Simulation summary

HSE06 ΔSCF on r2SCAN geometries predicts that a Ga atom (with a share of the trapped electrons; neighbours O at 1.90, 1.96 and 1.97 Å; nearest metal Zn at 2.38 Å; 2.71 Å from the defect) at an O vacancy holding one H (charge -1; as H on metal; the missing O was bonded to 1 Ga and 2 Zn; nearest metals Zn at 1.3 Å, Zn at 2.0 Å, Ga at 2.7 Å, Ga at 3.2 Å and Ga at 3.4 Å) in non-crystalline Ga-Zn oxide of metal composition Ga:Zn = 1:2 (remark: not checked against measurements; a learned potential made the glass; metals trap two of the electrons, and in HSE06 such forms are almost never as stable as charge +1; without the cell's charged background, about 0.2 eV higher per unit of positive charge) has a core-level Ga 2p binding-energy shift (relative to its element's mean in the defect-free film) of -0.60 eV. PBEsol on HSE06 geometries predicts that the Y_Al-Ge_Al complex in aluminum nitride (charge 0, spin 1/2, about C1 symmetry, nucleus: Al with 4 N at 1.83 to 1.91 Å, 3.19 Å from the atom with the most spin) (remark: this charge is never the stable one) has a quadrupole coupling eQVzz/h of ²⁷Al of 3.23 MHz and a net spin on the atom (in its Voronoi cell) of 0.009 electrons. optB88-vdW//rev-vdW-DF2 predicts that the reaction Al(N(CH3)2)(iPr-amd)* → Al(iPr-amd)* + N(CH3)2* on Al/Cu-terminated θ-CuAl2(101) (iPr-amd: N,N'-diisopropylacetamidinate) (remark: this method puts whole depositions too far uphill) has a reaction energy (each species adsorbed separately) of 0.53 eV. harmonic transition-state theory on r2SCAN+rVV10//rev-vdW-DF2 gives the reaction Rh(MeCp)(chd)* → Rh(MeCp)* + chd* on Rh(211) precovered with 1.7 (MeCp) per nm² (1.78 nm² cell, chd: 1,3-cyclohexadiene) (remark: the same calculation in rev-vdW-DF2 missed its lab check on clean surfaces' barriers; an adsorbed state may be short-lived; the layer has a lower arrangement that the search missed; DFT didn't follow the whole path; the slab's lower magnetic state isn't used; may be too fast, as any rise to the separated fragments isn't counted) a log10 of the forward rate constant in s⁻¹ (200 °C) of -1.9, a log10 of the forward rate constant in s⁻¹ (300 °C) of 0.7 and a log10 of the forward rate constant in s⁻¹ (400 °C) of 2.5. DFT-HSE06 predicts that near-interface O vacancy in GeO2/Ge(001) (1.9 Å into the amorphous GeO2 from interface 1, total charge 0, reaction: Ge-Ge + H2O → Ge-OH + H-Ge) (remark: one path at one site in one model; may include a change elsewhere in the stack; the products have a lower arrangement; not checked against measurements) has a reaction energy (final less initial state) of 0.72 eV. r2SCAN+rVV10 predicts that a single Mo-for-W substitution in a freestanding 2H-WS2 monolayer strained in plane to ε_xx = ε_yy = −2% (remark: a lower bound, as the guest's own compounds aren't counted; not checked against measurements) has a formation energy when neutral (W-rich, with Mo from bcc Mo) of -0.24 eV and a formation energy when neutral (S-rich, with Mo from bcc Mo) of -2.75 eV. rev-vdW-DF2 gives subsurface N interstitial in Ru(10-11) (3 N* per cell, areal density 4.5 nm⁻², weakest-binding one moved to its minimum-energy site in the first 2.15 Å under the surface, other N* staying adsorbed) a height of N above the clean surface's top atoms of -0.43 Å, a distance from N to the nearest Ru of 1.85 Å, a distance from N to the nearest other N of the layer of 3.77 Å and a Bader charge of N of -0.97 e. HSE06 ΔSCF on r2SCAN+rVV10 geometries predicts that a C atom (in a molecule with no bond to the surface; bonded to 2 H, N and C; one of 2 alike) of intact adsorbed tetramethylethylenediamine on (101)-oriented α-cristobalite SiO2 with a single-silanol surface concentration of 4.9 × 10¹⁴ cm⁻² (θ = 0.61 nm⁻²) (remark: its lab check passed, but had no case like this) has a core-level C 1s binding energy (from the vacuum level of the adsorbate-free surface, calibrated to one measured line) of 292.04 eV. rev-vdW-DF2 gives a bilayer of HfSSe (Se-Hf-S from the bottom) on HfSe2 sliding from AbC AcB to AbC BaC stacking (sites lettered from the bottom, anions in capitals, strained to a common lattice) (remark: not checked against measurements) a lattice constant of 3.703 Å, a change in the electrostatic potential step (vacuum above minus below) of -166.6 mV and a switchable 2D polarization (half the magnitude of the change in the vertical dipole per area) of 0.738 pC/m. r2SCAN+rVV10 predicts that a Si3≡C• dangling bond near the SiO2/4H-SiC polar-face interfaces, model 3 (0.7 Å into the 4H-SiC from interface 2, the C face, (000-1), of 4H-SiC against SiO2, total charge 0, reaction: C• + H2 → C-H + H) (remark: one path at one site in one model; the same calculation in HSE06 missed its lab check) has an energy of the initial state relative to the neutral dangling bond alone and H2 in the gas of -0.03 eV, an energy of the transition state relative to the neutral dangling bond alone and H2 in the gas of 0.27 eV, an energy of the final state relative to the neutral dangling bond alone and H2 in the gas of 0.11 eV and a reaction energy from separated reactants to separated products of 0.20 eV. LDA on r2SCAN+rVV10 geometries gives an unsupported (001) nanosheet comprising 6 cationic layers of antipolar Pbca-ZrO2 (reference cell for hkl: 10.1 × 5.3 × 5.1 Å, adsorbate loading per face: 2 HF per 53 Å²) (remark: not checked against measurements; sensitive to the arrangement of H) a magnitude of the difference between its faces' vacuum levels of 0.00 eV. PBEsol on HSE06 geometries gives Fe on Hf's site in HfSiO4 (I41/amd) (charge -1, spin 5/2, about D2d symmetry, nucleus: O with 1 Si at 1.61 Å, 1 Hf at 2.06 Å and 1 Fe at 2.32 Å, 2.32 Å from the atom with the most spin, mean of 4 alike) an isotropic ¹⁷O hyperfine coupling a of -6.63 MHz, an axial ¹⁷O hyperfine coupling b (A∥ = a + 2b) of -3.11 MHz, a quadrupole coupling eQVzz/h of ¹⁷O of -2.50 MHz and a net spin on the atom (in its Voronoi cell) of 0.084 electrons. DFT-r2SCAN gives an O atom (bonded to 3 Ga; 2.51 Å from the defect) at an O vacancy (charge 0; the missing O was bonded to 3 Ga; nearest metals Ga at 1.4 Å, Ga at 1.7 Å, Ga at 2.8 Å, Ga at 3.1 Å and Ga at 3.3 Å) in amorphous In-Ga oxide (In:Ga = 1:5) (remark: such values missed their lab check; a learned potential made the glass; includes a lasting rearrangement of the glass) a quadrupole coupling C_Q of ¹⁷O of 6.62 MHz and a field-gradient asymmetry η of 0.55. DFT-r2SCAN predicts that an O atom (bonded to 2 In and 2 Zn; 2.65 Å from the defect) at an O vacancy (charge +2; the missing O was bonded to 3 In and 1 Zn; nearest metals In at 2.0 Å, Zn at 2.3 Å, In at 2.4 Å, In at 2.7 Å and In at 3.5 Å) in non-crystalline In-Zn oxide of metal composition In:Zn = 1:3 (remark: not checked against measurements; a learned potential made the glass; includes a lasting rearrangement of the glass; without the cell's charged background, about 0.2 eV higher per unit of positive charge; with the core hole its sign may differ) has an initial-state O 1s binding-energy shift (relative to its element's mean in the defect-free film) of 0.18 eV and an initial-state O 1s binding-energy shift (relative to the same atom without the defect) of 0.46 eV. DFT-r2SCAN predicts that Co_i in Al7BN8 (#8) (alloy with ordered site occupancies) has a distance from the Co atom to its nearest neighbour, N (charge +3) of 1.98 Å, a distance from the Co atom to its nearest neighbour, B (charge +1) of 1.86 Å, a distance from the Co atom to its nearest neighbour, B (charge 0) of 1.77 Å and a distance from the Co atom to its nearest neighbour, B (charge -1) of 1.76 Å. RPBE//rev-vdW-DF2 gives Al(C2H5)3(ads) → Al(C2H5)2(ads) + C2H5(ads) on RhAl(110) (Al/Rh termination, Al precoverage 15.8 nm⁻²) (simulation cell of 1.01 nm² in the surface plane) (remark: the surface itself rearranges; the top lies below the separated reactants or products) an activation barrier from the adsorbed reactant of -0.03 eV, an energy of the transition state relative to the gas-phase reactant of -0.18 eV and an energy of the transition state less that on the clean surface, both relative to the gas of -0.38 eV. RPBE on rescaled r2SCAN geometries predicts that interstitial Cl in RuO2 (P42/mnm) (Cl takes a site of O and pushes that atom out, under 1 bar of Cl2, if no compound forms) (remark: not checked against measurements; run without spin, though r2SCAN would give the crystal moments) has a log10 of the solubility in Cl atoms per host atom (100 °C) of -76.8, a log10 of the solubility in Cl atoms per host atom (400 °C) of -44.7 and a log10 of the solubility in Cl atoms per host atom (800 °C) of -29.7. DFT-r2SCAN predicts that Pca21 La:HfO2 (6.25% La on the cation sublattice, 1.56% compensating V_O on the O sublattice, dopants filling adjacent (001) cation planes in sequence) (fully relaxed (zero stress), Hf30La2O63 supercell, single ferroelectric domain, Voigt axes 1 ∥ long lattice vector and 3 ∥ P counted from fluorite) (remark: not checked against measurements) has a piezoelectric constant d33 of -2.1 pm/V, a piezoelectric constant d31 of -4.1 pm/V, a piezoelectric constant d32 of -1.9 pm/V, a piezoelectric constant d15 of -3.8 pm/V, a piezoelectric constant d24 of 7.1 pm/V and a piezoelectric constant d33,f of a clamped film (along c) of -3.81 pm/V. HISS predicts that Ru_Ti in antiferrodistortive STO (total magnetic moment 2 μB for q = 0 and 1 μB for q = -1) (remark: the carrier changes its orbital on the way; depends on the cell's size; may include a distortion of the host itself; from an extrapolated curve; such barriers missed their lab check, and real ones can be far lower) has a classical capture barrier from the configuration-coordinate curves (electron capture at charge 0) of 0.04 eV and a classical capture barrier from the configuration-coordinate curves (hole capture at charge -1) of 0.93 eV. harmonic transition-state theory on r2SCAN+rVV10//rev-vdW-DF2 gives Si2H6* ⟶ SiH3SiH2* + H* on a 5.1 nm⁻² F-precovered, Si-terminated IrSi(011) surface (b < a < c) (simulation cell of 1.57 nm² in the surface plane) (remark: the same calculation in rev-vdW-DF2 missed its lab check on clean surfaces' barriers; any barrier to entering the layer is left out) a log10 of the reaction probability per collision from the gas (300 °C, if the layer doesn't block it) of 0.0. RPBE predicts that interstitial C at the coincidence interface of B20 CoSi(001) with N-terminated TiN(111) (one solute atom per 1.15 nm², matched at 6:15 surface cells, rotated by 0°, TiN strained by 1.5% and -2.4%) (remark: not checked against measurements; an idealized interface, with no sites tried inside the TiN; the host has moments that may be an artifact; the interface was relaxed in a higher electronic state) has a segregation energy from an interstitial site in bulk CoSi (negative if bound) (most stable site) of -3.73 eV. r2SCAN-D4/SMD//B3LYP-D4 predicts that the aqueous cleavage of the Si-N bond of SiF3-N(SiH3)2 (a cluster model of silicon nitride) by HF2⁻ (6 further explicit waters, etchant at 1 mol/L, associative path) (remark: this method missed its lab check; the change with temperature is unreliable; rough, as its top isn't a saddle; ωB97M-V's Si-N barriers are far below those from measured etch rates) has a log10 of the Eyring rate per bond in s⁻¹ (80 °C, 1 mol/L of etchant) of 5.6. DFT-r2SCAN predicts that Ga2O3 (R-3c) (corundum-type structure, in shear on (0001) along [-1100], other stresses relaxed) has a strain normal to the plane (at 1.4% shear strain) of 0.0 %, a strain normal to the plane (at 3.5% shear strain) of 0.1 %, a strain normal to the plane (at 7% shear strain) of 0.3 %, a strain normal to the plane (at 10.5% shear strain) of 0.6 % and a strain normal to the plane (at 14% shear strain) of 1.2 %. DFT-HSE06 predicts that the Te_P-Si_Ga complex in gallium phosphide (most stable geometry for each charge state) (remark: the pair may not be bound; not checked against measurements) has a relaxation volume (charge +2, Fermi level at the valence band top) of 14.7 Å³, a relaxation volume (charge +2, Fermi level at the conduction band bottom) of 8.2 Å³, a slope of the formation energy with tensile biaxial strain in the (001) plane (charge +2, Fermi level at the valence band top) of -92 meV/%, a slope of the formation energy with tensile strain under uniaxial stress along [110] (charge +2, Fermi level at the valence band top, minimum over orientations) of -49 meV/% and a slope of the formation energy with tensile strain under uniaxial stress along [110] (charge +2, Fermi level at the valence band top, maximum over orientations) of -41 meV/%. DFT-PBEsol predicts that W diffusion along the coincidence interface of Ru(0001) with Si-terminated 3C-SiC(111) (4:3 coincidence cell, rotation angle 30°, SiC strained by 1.4% and 1.4%) (remark: the same calculation in r2SCAN missed its lab check; an idealized interface) has an energy of the substitutional W above the most stable state of W there of 0.00 eV and an energy of the pair of substitutional W and a vacancy on Ru sites above the most stable state of W there of 2.18 eV. LAK on r2SCAN geometries predicts that an O atom (bonded to 2 In and 1 Ga; to 1 In, 1 Ga and 1 Zn without the defect; 2.78 Å from the defect) at an O vacancy holding one H (charge +1; as H on metal; the missing O was bonded to 1 In and 2 Zn; nearest metals Zn at 1.9 Å, In at 1.9 Å, Zn at 1.9 Å, Ga at 3.5 Å and Ga at 3.7 Å) in amorphous multicomponent oxide with In, Ga and Zn cations in a mole ratio of 1:2:1 (remark: such values missed their lab check; a learned potential made the glass; includes a lasting rearrangement of the glass) has a quadrupole coupling C_Q of ¹⁷O of 4.20 MHz. DFT-PBEsol gives the band of the bend of OH bonded to two Al (the highest in wavenumber of 4 such; one mode per cell) at the reacting site after the step O-SiMe3* + ZnEt2 → O-ZnEt* + SiMe3Et (earlier: SiMe3(NMe2) binds at O-H and loses NMe2 as HNMe2) on hydroxyl-terminated α-Al2O3(0001) (15.3 μ-OH/nm²) (lateral cell size 1.4 nm²) (remark: not checked against measurements; another conformer than in r2SCAN+rVV10; the product may have lower forms) an infrared intensity (per cell, field normal to the surface) of 20 km/mol. HISS predicts that an O vacancy near the interface of Al2O3 on Ga-terminated GaAs(001) (5.9 Å into the amorphous Al2O3 from interface 2, the lower cation-terminated (001) face of GaAs against Al2O3, at a site bonded to 3 Al) (remark: one site in one model; one charge is only metastable; includes a wider rearrangement of the stack; a lower structure may be missing; the same calculation in HSE06 missed its lab check) has a transition level above valence band of GaAs (+2/0) of 1.89 eV. r2SCAN on r2SCAN+rVV10 geometries gives a C atom (bonded to 2 H, O and C) of intact adsorbed EtOH on amorphous HfO2 with 6.7 F per nm² (coverage 0.84 per nm²) (remark: one small patch, and a learned potential made the glass; the surface is metastable, as it has a lower form; a bond of the surface opens) a Bader charge of C (ground state) of 0.50 e, a Bader charge of C (with the core hole, counting its charge) of -0.57 e and an adsorbate's gain of Bader electrons with the core hole (which overstates the charge transfer) of 0.11. r2SCAN+rVV10 gives dangling bond on a silicon atom with two nitrogen and one oxygen nearest neighbors, in the vicinity of the Si4O5N2/Si(001) interface (1.9 Å into the amorphous Si4O5N2 from interface 1, total charge 0, reaction: Si-H + H2S → Si-SH + H2) (remark: one path at one site in one model; an end point may not be fully relaxed; the products have a lower arrangement; not checked against measurements) a reverse barrier of 1.98 eV and a reaction energy (final less initial state) of 0.21 eV. DFT-HSE06 gives Si on Ge's site next to Y on Ge's site in alpha-quartz GeO2 (P3121) (charge 0, spin 1/2, about C1 symmetry, nucleus: Y with 6 O at 2.04 to 3.06 Å, part of the defect, 2.48 Å from the atom with the most spin) (remark: a lower, rearranged state exists; the isotropic part lacks core polarization) a principal ⁸⁹Y hyperfine value (smallest in size) of 4.80 MHz, a principal ⁸⁹Y hyperfine value (middle in size) of 4.84 MHz and a principal ⁸⁹Y hyperfine value (largest in size) of 4.99 MHz. HSE06 on r2SCAN geometries predicts that a Ga atom (bonded to 4 O at 1.81 to 1.99 Å) in amorphous In-Ga-Zn oxide (In:Ga:Zn = 1:4:1) (defect-free, quenched sample 4) (remark: such values missed their lab check; a learned potential made the glass) has a quadrupole coupling C_Q of ⁷¹Ga of 31.2 MHz.